First-principles data

compound	symmetry	system	theory	remark	result
amorphous Sc20Al80	-	melt-quenched, atoms at rest	r2SCAN + Kubo-Greenwood on PBEsol geometries	this method missed its lab check on glasses; a learned potential made the glass	resistivity at 0 K 94.2 μΩ cm
otherwise uncovered Si₀.₇₅Ge₀.₂₅(001)-2×1, commensurate with the silicon lattice at −1.0% strain	-	reaction H* + H* → H2(g) (recombinative desorption) at neighbouring atoms of two dimers in one row (Si-H and Si-H), 2.36 nm² slab cell	r2SCAN+rVV10	this method missed its lab check on barriers; one random arrangement of the alloy	barrier height 1.97 eV; reverse activation barrier measured from the adsorbed final state 0.26 eV
alpha-tin(II) oxide	-	S substituting for O (S_O)	r2SCAN+rVV10 with HSE06 band edges	this method missed its lab check	stable dopant charge state q (the only one) 0.00 e
zinc-blende Si₀.₅Ge₀.₅	F-43m, no. 216	germanium–silicon divacancy (Va_Ge–Va_Si), an ordered alloy, charge -1, spin 1/2, about C1 symmetry, nucleus: Si with 4 Ge at 2.39 to 2.42 Å, 2.39 Å from the atom with the most spin	PBEsol on HSE06 geometries	the ground state is unsure; sensitive to the k-mesh; the isotropic part lacks core polarization	A_iso(²⁹Si) -10.4 MHz; axial component b of the ²⁹Si hyperfine tensor (A∥ = a + 2b) -3.34 MHz
a-In-Ga-O (cation ratio In:Ga = 1:2)	-	In atom (bonded to 5 O and 1 H; to 5 O without the defect; 1.88 Å from the defect) at interstitial H (charge -1; as H on metal; nearest metals In at 1.9 Å, In at 1.9 Å, Ga at 2.7 Å, Ga at 2.8 Å and Ga at 3.3 Å)	r²SCAN	such values missed their lab check, which had only other elements; a learned potential made the glass; usually not the lowest form at this charge	¹¹⁵In nuclear quadrupole coupling constant (C_Q) 227 MHz; electric field gradient asymmetry parameter 0.64
amorphous In-Ga-Zn oxide (In:Ga:Zn = 3:1:2)	-	In atom (bonded to 5 O; 2.85 Å from the defect) at interstitial H (charge +1; as a hydroxyl; nearest metals Zn at 2.3 Å, Ga at 2.4 Å, Zn at 2.7 Å, In at 2.8 Å and Ga at 2.9 Å)	r²SCAN	such values missed their lab check, which had only other elements; a learned potential made the glass	¹¹⁵In nuclear quadrupole coupling constant (C_Q) -167 MHz; electric field gradient asymmetry parameter 0.76
gas-phase reaction Ir(iPr-amd)(chd) → Ir(chd) + iPr-amd	-	chd: 1,3-cyclohexadiene, iPr-amd: N,N'-diisopropylacetamidinato	CCSD(T)//PBE0-D3(BJ)	not checked against measurements	BDE_298 497.4 kJ/mol
low quartz (silicon(IV) oxide)	-	C–Zr defect pair (C_Si–Zr_Si), charge 0, C1 symmetry, local vibrational mode: the 2nd highest of 5, mainly a stretch of O-C, in a phonon gap	r²SCAN	its lab check passed, but had no case like this; the structure may be metastable in r2SCAN	harmonic vibrational wavenumber 1021 cm⁻¹; ω_harm (¹²C → ¹³C at the defect's C) 1004 cm⁻¹